DFT results

Within r2SCAN+rVV10//rev-vdW-DF2, the reaction Mo(PhMe)2(g) + 6 CH3CH(CH3)OH(g) → Mo(s) + 6 CH3C(CH3)O(g) + 14/3 CH3CHCH2(g) (remark: this method missed its lab check, putting depositions too far uphill) is found to have a reaction energy from total electronic energies of 2.84 eV, a ΔG_rxn (200 °C, each gas at 1 bar) of -1.63 eV, a ΔG_rxn (300 °C, each gas at 1 bar) of -2.46 eV and a ΔG_rxn (400 °C, each gas at 1 bar) of -3.28 eV.
the reaction 3/4 WSi2(s) + WCl6(g) → 7/4 W(s) + 3/2 SiCl4(g) was studied in r2SCAN+rVV10//rev-vdW-DF2 (remark: this method missed its lab check, putting depositions too far uphill), where its reaction energy from total electronic energies equals -2.82 eV, its ΔG_rxn (200 °C, each gas at 1 bar) equals -3.24 eV, its ΔG_rxn (300 °C, each gas at 1 bar) equals -3.32 eV and its ΔG_rxn (400 °C, each gas at 1 bar) equals -3.40 eV.
the reaction 1/2 [CoCl2]2(g) + 5/3 SiH3CH3(g) → CoSi(s) + 2/3 SiCl3CH3(g) + 5/2 H2(g) + CH3(g) was studied in optB88-vdW//rev-vdW-DF2 (remark: this method missed its lab check, putting depositions too far uphill), where its reaction energy from total electronic energies equals -1.32 eV, its ΔG_rxn (200 °C, each gas at 1 bar) equals -2.34 eV, its ΔG_rxn (300 °C, each gas at 1 bar) equals -2.52 eV and its ΔG_rxn (400 °C, each gas at 1 bar) equals -2.70 eV.
Within RPBE//rev-vdW-DF2, the reaction Pt(MeCp)(CH3)3(g) + 2 SiH3Cl(g) → PtSi(s) + cyclo[C(CH2)CHCHCHCH](g) + SiCl2(g) + 3/2 C2H4(g) + 5 H2(g) (remark: this method missed its lab check, putting depositions too far uphill) is found to have a reaction energy from total electronic energies of 1.33 eV, a ΔG_rxn (200 °C, each gas at 1 bar) of -2.53 eV, a ΔG_rxn (300 °C, each gas at 1 bar) of -3.20 eV and a ΔG_rxn (400 °C, each gas at 1 bar) of -3.88 eV.
Within r2SCAN+rVV10//rev-vdW-DF2, the reaction Ru(tmm)(CO)3(g) + 1/4 chd(g) → Ru(s) + 2/3 C6H6(g) + CH3CCH(g) + 3/2 CO2(g) (chd: 1,3-cyclohexadiene, tmm: trimethylenemethane) (remark: this method missed its lab check, putting depositions too far uphill) is found to have a reaction energy from total electronic energies of 0.25 eV, a ΔG_rxn (200 °C, each gas at 1 bar) of -1.02 eV, a ΔG_rxn (300 °C, each gas at 1 bar) of -1.27 eV and a ΔG_rxn (400 °C, each gas at 1 bar) of -1.51 eV.
Within rev-vdW-DF2, the reaction Ti(C6H6)2(g) + 2/3 Si3H8(g) → TiSi2(s) + 2 C6H6(g) + 8/3 H2(g) (remark: this method missed its lab check, putting depositions too far uphill) is found to have a reaction energy from total electronic energies of -2.07 eV, a ΔG_rxn (200 °C, each gas at 1 bar) of -3.68 eV, a ΔG_rxn (300 °C, each gas at 1 bar) of -3.99 eV and a ΔG_rxn (400 °C, each gas at 1 bar) of -4.30 eV.
Within rev-vdW-DF2, the reaction Ir(C2H4)2Cp(g) + 5/2 H2(g) → Ir(s) + 9/2 C2H4(g) (remark: this method missed its lab check, putting depositions too far uphill) is found to have a reaction energy from total electronic energies of -0.20 eV, a ΔG_rxn (200 °C, each gas at 1 bar) of -1.16 eV, a ΔG_rxn (300 °C, each gas at 1 bar) of -1.41 eV and a ΔG_rxn (400 °C, each gas at 1 bar) of -1.65 eV.
the reaction 2 NiCp(NO)(g) + 10 Al(CH3)2Cl(g) → Ni2Al3(s) + 2 AlCp(g) + 5 Al(CH3)Cl2(g) + 2 HCN(g) + 2 CO(g) + 5 H2(g) + 11 CH3(g) was studied in rev-vdW-DF2 (remark: this method missed its lab check, putting depositions too far uphill), where its reaction energy from total electronic energies equals 21.81 eV, its ΔG_rxn (200 °C, each gas at 1 bar) equals 10.93 eV, its ΔG_rxn (300 °C, each gas at 1 bar) equals 9.09 eV and its ΔG_rxn (400 °C, each gas at 1 bar) equals 7.25 eV.
the reaction Rh(acac)(cod)(g) + 24 H2O(g) → Rh(s) + 13 CO2(g) + 67/2 H2(g) (acac: acetylacetonate, cod: 1,5-cyclooctadiene) was studied in optB88-vdW//rev-vdW-DF2 (remark: this method missed its lab check, putting depositions too far uphill), where its reaction energy from total electronic energies equals 11.00 eV, its ΔG_rxn (200 °C, each gas at 1 bar) equals -6.43 eV, its ΔG_rxn (300 °C, each gas at 1 bar) equals -8.81 eV and its ΔG_rxn (400 °C, each gas at 1 bar) equals -11.27 eV.
Within r2SCAN+rVV10//rev-vdW-DF2, the reaction Rh(C2H4)2Cp(g) + 3/2 SiH2Cl2(g) → RhSi(s) + CpH(g) + 1/2 SiCl2(g) + 2 C2H4(g) + 2 HCl(g) (remark: this method missed its lab check, putting depositions too far uphill) is found to have a reaction energy from total electronic energies of 1.14 eV, a ΔG_rxn (200 °C, each gas at 1 bar) of -1.03 eV, a ΔG_rxn (300 °C, each gas at 1 bar) of -1.46 eV and a ΔG_rxn (400 °C, each gas at 1 bar) of -1.88 eV.
the reaction ScCp3(g) + 5/2 [AlCl3]2(g) + 8 H2(g) → Al3Sc(s) + 2 AlCp(g) + CpH(g) + 15 HCl(g) was studied in optB88-vdW//rev-vdW-DF2 (remark: this method missed its lab check, putting depositions too far uphill), where its reaction energy from total electronic energies equals 22.36 eV, its ΔG_rxn (200 °C, each gas at 1 bar) equals 17.40 eV, its ΔG_rxn (300 °C, each gas at 1 bar) equals 16.39 eV and its ΔG_rxn (400 °C, each gas at 1 bar) equals 15.40 eV.
the reaction Ir(acac)(CO)2(g) + [Al(N(CH3)2)3]2(g) → IrAl(s) + Al(N(CH3)2)2(acac)(g) + 2 HN(CH3)2(g) + 2 CH3NCH2(g) + 2 CO(g) (acac: acetylacetonate) was studied in r2SCAN+rVV10//rev-vdW-DF2 (remark: this method missed its lab check, putting depositions too far uphill), where its reaction energy from total electronic energies equals 2.87 eV, its ΔG_rxn (200 °C, each gas at 1 bar) equals -1.43 eV, its ΔG_rxn (300 °C, each gas at 1 bar) equals -2.24 eV and its ΔG_rxn (400 °C, each gas at 1 bar) equals -3.05 eV.
Within RPBE//rev-vdW-DF2, the reaction Ni(CH2CHCH2)Cp(g) + SiH4(g) → NiSi(s) + CpH(g) + CH3CHCH2(g) + H2(g) (remark: this method missed its lab check, putting depositions too far uphill) is found to have a reaction energy from total electronic energies of -2.03 eV, a ΔG_rxn (200 °C, each gas at 1 bar) of -2.58 eV, a ΔG_rxn (300 °C, each gas at 1 bar) of -2.72 eV and a ΔG_rxn (400 °C, each gas at 1 bar) of -2.85 eV.
the reaction 5 Ta((CH3)3CN)(N(CH3)2)3(g) + 29/2 Si2Cl6(g) → Ta5Si3(s) + 5 CH3C(CH2)CH3(g) + 10 CH3NCH2(g) + 26 SiCl2(g) + 10 HCN(g) + 35 HCl(g) was studied in RPBE//rev-vdW-DF2 (remark: this method missed its lab check, putting depositions too far uphill), where its reaction energy from total electronic energies equals 85.15 eV, its ΔG_rxn (200 °C, each gas at 1 bar) equals 28.55 eV, its ΔG_rxn (300 °C, each gas at 1 bar) equals 18.25 eV and its ΔG_rxn (400 °C, each gas at 1 bar) equals 7.99 eV.
the reaction 3/4 Mo3Si(s) + MoI4(g) → 1/4 Mo5Si3(s) + 2 MoI2(s) was studied in RPBE//rev-vdW-DF2 (remark: this method missed its lab check, putting depositions too far uphill), where its reaction energy from total electronic energies equals -0.89 eV, its ΔG_rxn (200 °C, each gas at 1 bar) equals 0.30 eV, its ΔG_rxn (300 °C, each gas at 1 bar) equals 0.53 eV and its ΔG_rxn (400 °C, each gas at 1 bar) equals 0.76 eV.
Ru2Si3 deposition via 2 Ru(CO)4(g) + 3 SiH3N(CH3)2(g) → Ru2Si3(s) + 3 CH3NCH2(g) + 8 CO(g) + 6 H2(g) was studied in rev-vdW-DF2 (remark: this method missed its lab check, putting depositions too far uphill), where its reaction energy from total electronic energies equals 4.81 eV, its ΔG_rxn (200 °C, each gas at 1 bar) equals -3.50 eV, its ΔG_rxn (300 °C, each gas at 1 bar) equals -5.01 eV and its ΔG_rxn (400 °C, each gas at 1 bar) equals -6.51 eV.
Within RPBE//rev-vdW-DF2, the reaction 1.321 NbSi2(s) + NbCl5(g) → 0.4643 Nb5Si3(s) + 5/4 SiCl4(g) (remark: this method missed its lab check, putting depositions too far uphill) is found to have a reaction energy from total electronic energies of -0.56 eV, a ΔG_rxn (200 °C, each gas at 1 bar) of -0.62 eV, a ΔG_rxn (300 °C, each gas at 1 bar) of -0.63 eV and a ΔG_rxn (400 °C, each gas at 1 bar) of -0.64 eV.
Within optB88-vdW//rev-vdW-DF2, the reaction 3 NiCp(NO)(g) + AlCl3(g) + 21/2 H2(g) → Ni3Al(s) + 3 CpH(g) + 3 HCl(g) + 3 NH3(g) + 3 H2O(g) (remark: this method missed its lab check, putting depositions too far uphill) is found to have a reaction energy from total electronic energies of -7.93 eV, a ΔG_rxn (200 °C, each gas at 1 bar) of -5.59 eV, a ΔG_rxn (300 °C, each gas at 1 bar) of -5.43 eV and a ΔG_rxn (400 °C, each gas at 1 bar) of -5.24 eV.
Within optB88-vdW//rev-vdW-DF2, the reaction Mo((CH3)3CN)2(N(CH3)2)2(g) + 2 SiH4(g) → MoSi2(s) + 2 CH3C(CH2)CH3(g) + 2 CH3NCH2(g) + 3 H2(g) + 2 NH3(g) (remark: this method missed its lab check, putting depositions too far uphill) is found to have a reaction energy from total electronic energies of 1.13 eV, a ΔG_rxn (200 °C, each gas at 1 bar) of -3.15 eV, a ΔG_rxn (300 °C, each gas at 1 bar) of -3.99 eV and a ΔG_rxn (400 °C, each gas at 1 bar) of -4.83 eV.
the reaction 14/3 RhAl(s) + [RhCl(PF3)2]2(g) → 4 AlF3(s) + 28/9 Rh2P(s) + 4/9 RhP2(s) + 1/3 [AlCl3]2(g) was studied in RPBE//rev-vdW-DF2 (remark: this method missed its lab check, putting depositions too far uphill), where its reaction energy from total electronic energies equals -15.19 eV, its ΔG_rxn (200 °C, each gas at 1 bar) equals -13.78 eV, its ΔG_rxn (300 °C, each gas at 1 bar) equals -13.49 eV and its ΔG_rxn (400 °C, each gas at 1 bar) equals -13.19 eV.
the reaction W(CH3)6(g) + 2 SiH4(g) → WSi2(s) + 4 H2(g) + 6 CH3(g), per W(CH3)6 consumed was studied in RPBE//rev-vdW-DF2 (remark: this method missed its lab check, putting depositions too far uphill), where its reaction energy from total electronic energies equals 5.50 eV, its ΔG_rxn (200 °C, each gas at 1 bar) equals 0.19 eV, its ΔG_rxn (300 °C, each gas at 1 bar) equals -0.77 eV and its ΔG_rxn (400 °C, each gas at 1 bar) equals -1.73 eV.
Within r2SCAN+rVV10//rev-vdW-DF2, the reaction 2 RuSi(s) + SiH3CH3(g) → Ru2Si3(s) + H2(g) + CH4(g) (remark: not checked against measurements) is found to have a reaction energy from total electronic energies of -0.93 eV, a ΔG_rxn (200 °C, each gas at 1 bar) of -1.32 eV, a ΔG_rxn (300 °C, each gas at 1 bar) of -1.41 eV and a ΔG_rxn (400 °C, each gas at 1 bar) of -1.49 eV.
Within RPBE//rev-vdW-DF2, the reaction 3 Rh(acac)3(g) + 4 SiH3CH3(g) → Rh3Si4(s) + 9 CH3CCH(g) + 35/4 CH2CO(g) + 9/2 CO(g) + 12 H2(g) + 19/4 H2O(g) (acac: acetylacetonate) (remark: this method missed its lab check, putting depositions too far uphill) is found to have a reaction energy from total electronic energies of 26.43 eV, a ΔG_rxn (200 °C, each gas at 1 bar) of -0.81 eV, a ΔG_rxn (300 °C, each gas at 1 bar) of -5.71 eV and a ΔG_rxn (400 °C, each gas at 1 bar) of -10.61 eV.